First-principles data

Formula & Functional & Computed band gap [eV] \\
\hline
orthorhombic molybdenum hexafluoride & HSE06+D3(BJ) & 5.8 \\